First-principles data

We ran PBEsol on HSE06 geometries on F on O's site next to a vacancy of Si in α-quartz SiO2 (P3221) (charge 0, spin 1/2, about C1 symmetry, nucleus: F with 1 Si at 1.58 Å, part of the defect, 3.15 Å from the atom with the most spin) (remark: in a test radical the isotropic part was over 25% off the all-electron value) and found that its a_iso(¹⁹F) is -1.55 MHz and its anisotropic hf coupling A_aniso of ¹⁹F (A∥ = A_iso + 2A_aniso) is 1.69 MHz.